1. amorphous In-Ga-Zn-O (In:Ga:Zn = 1:3:6), O atom (bonded to 1 Ga and 2 Zn; 3.31 Å from the defect) at interstitial H (charge -1; as a hydroxyl; nearest metals Zn at 2.4 Å, Ga at 2.4 Å, Zn at 2.5 Å, Zn at 2.6 Å and Ga at 2.6 Å): HSE06 on r2SCAN geometries (remark: such values missed their lab check; a learned potential made the glass; metals trap two of the electrons, and in HSE06 such forms are almost never as stable as charge +1; includes a lasting rearrangement of the glass) C_Q (e²qQ/h) of ¹⁷O 4.26 MHz
2. single sulfur adatom on a bare TiC(100) surface: RPBE (remark: the same calculation in r2SCAN+rVV10 missed its lab check on barriers) E_a for hopping along the fast-diffusion direction 0.647 eV